## orthorhombic Al₆CuPt₂ (space group Immm), neutral Al on the Pt site, 36-atom cell, μ_i = μ_i(pure element)
DFT-r2SCAN results
remark: doubtful
formation energy: 2.91 eV

## orthorhombic ZrI₂Cl (space group Amm2), neutral I on the Cl site, 32-atom cell, μ_i = μ_i(pure element)
DFT (LDA) results
remark: doubtful: it includes the strain energy of another functional's geometry
formation energy: 0.73 eV

## triclinic InCu₃Ag (space group P1̄), neutral In-site vacancy, 30-atom cell, μ_i = μ_i(pure element)
r²SCAN+SOC results
remark: doubtful: it includes the strain energy of another functional's geometry
formation energy: 1.43 eV

## tetragonal Cd₅MgTe₆ (space group P4̄m2), neutral Cd self-interstitial, 24-atom cell, μ_i = μ_i(pure element)
r²SCAN+D3(BJ) results
remark: doubtful
formation energy: 1.85 eV

## Cu3TaS3Te (space group R3m), neutral O interstitial, 32-atom cell, from the pure elements
N12 results
remark: doubtful: it includes the strain energy of another functional's geometry
formation energy: -0.72 eV

## monoclinic MgBaSiS₄ (space group P2₁/m), neutral S self-interstitial, 28-atom cell, μ_i = μ_i(pure element)
rVV10 results
remark: doubtful: it includes the strain energy of another functional's geometry
formation energy: 0.32 eV

## In3SbSe2 (space group I4/mmm), neutral In-on-Sb antisite, 30-atom cell, from the pure elements
DFT-PBEsol results
formation energy: 0.42 eV

## tetragonal Ga₆ZnMg (space group P4/mmm), neutral H interstitial defect, 32-atom cell, μ_i = μ_i(pure element)
LDA+SOC results
remark: doubtful: it includes the strain energy of another functional's geometry
formation energy: 0.35 eV

## monoclinic H₂Ti₆O₁₃ (space group C2/m), neutral H-site vacancy, 42-atom cell, μ_i = μ_i(pure element)
r²SCAN+D3(BJ) results
remark: doubtful: it includes the strain energy of another functional's geometry
formation energy: 3.22 eV

## Sc6Ru5Co (space group Immm), neutral Sc vacancy (next to 2 Co and 6 Ru), 24-atom cell, from the pure elements
DFT-PBEsol results
formation energy: 4.90 eV

## Al4PAs3 (space group Pm), neutral As vacancy (site 3 of 3), 32-atom cell, from the pure elements
DFT-PBEsol results
formation energy: 3.89 eV

## tetragonal ZnSc₂Y (space group P4mm), neutral H interstitial defect, 32-atom cell, μ_i = μ_i(pure element)
DFT-r2SCAN results
formation energy: -1.20 eV

## rhombohedral HfGa₂MgO₆ (space group R3), neutral Mg on the Ga site (site 1 of 2), 40-atom cell, μ_i = μ_i(pure element)
DFT-r2SCAN results
formation energy: 0.39 eV

## Ca2GeP2 (space group Cmc21), neutral Ca-on-Ge antisite, 30-atom cell, from the pure elements
DFT-HSE06 results
remark: doubtful: it includes the strain energy of another functional's geometry
formation energy: -0.69 eV

## rhombohedral Ga₈Pt₆Si (space group R3̄), neutral Ga-site vacancy (11-fold site), 30-atom cell, μ_i = μ_i(pure element)
DFT-r2SCAN results
formation energy: 0.86 eV

## rhombohedral NiYO₃ (space group R3̄c), neutral Y-site vacancy, 40-atom cell, μ_i = μ_i(pure element)
SOGGA results
remark: doubtful: it includes the strain energy of another functional's geometry
formation energy: 10.00 eV